According to PET-OMat-S (machine-learned potential), WPt3 (I4/mmm) (-0.75% biaxial strain in the (001) plane) (remark: without LO-TO splitting) has a highest-frequency Γ mode without LO–TO splitting of 177 cm-1.

According to DFT (LDA), monoclinic cobalt monogermanide (C2/m, No. 12) has an atomic volume of 12.5 Å³ per atom.

According to DFT-PBEsol, GaAl$_2$As$_2$Sb (Imm2, No. 44) (remark: without LO-TO splitting) has a highest-frequency Γ mode without LO–TO splitting of 347 cm-1.

At the DFT-PBE level, L10 VIr (P4/mmm, No. 123) shows a lowest optical-branch frequency at the BZ center (negative for an imaginary mode) of 169.3 cm-1.

At the DFT-PBEsol level, TiWAl4 (Amm2) (+2% uniaxial strain along [001]) shows a lattice parameter along the a axis of 3.963 angstrom, a unit-cell edge length b of 3.822 angstrom, a c of 12.09 angstrom, a density of 6.158 g/cm3, an average nearest-neighbor distance of 2.681 angstrom and a distance from titanium to the closest atom in its first coordination shell of 2.711 angstrom.

At the HSE03 level, SnS2 (Pa-3) shows a calculated band-gap energy of 0.00 eV. In experiments on SnS2 (P-3m1), the band gap is 2.1 eV (n-type).

According to DFT-PBEsol, boron subphosphide (R-3m, No. 166) (under biaxial strain of +2% in the (10-10) plane) has an atomic volume of 9.0 Å³ per atom.

According to DFT-r2SCAN, Mg$_4$ZnCdO$_6$ (Pm, No. 6) ((001) biaxial strain, ε$_∥$ = +1%, ε$_⊥$ = 0) has a calculated direct gap E$_g$,dir of 3.098 eV.